Computed values

Calculations on the oxidation by aqueous HOCl of the Si–Si bond in silicon modeled as a Si(OH)3–SiH3 cluster (3 extra explicit H2O, [etchant] = 1 M, multistep oxidation, not the lowest path found) with DLPNO-CCSD(T)/CBS//B3LYP-D4 plus ωB97M-V/SMD solvation (remark: this method missed its lab check) yield a Gibbs free energy barrier at 25 °C (largest rise from the reactants or any preceding minimum) of 83.0 kJ mol⁻¹.

With ωB97M-V/C-PCM//B3LYP-D4, we obtain for the rupture by the aqueous HF2⁻ anion of the silicon-silicon bond in the Si(OSiH3)3-SiH3 cluster used to model silicon covered by its native oxide (3 extra explicit H2O, [etchant] = 1 M, associative pathway) (remark: this method missed its lab check; B3LYP-D4 and ωB97M-V disagree, so the saddle may be misplaced) a Gibbs free energy barrier at 25 °C (largest rise from the reactants or any preceding minimum) of 82.1 kJ mol⁻¹ and a log10 of the Eyring rate constant per bond (s⁻¹) at 25 °C and 1 M etchant of -1.6.